HSE06 hybrid DFT gives ZnAl2SiN4 (Pmn21) a heat of formation of -1.20 eV/atom.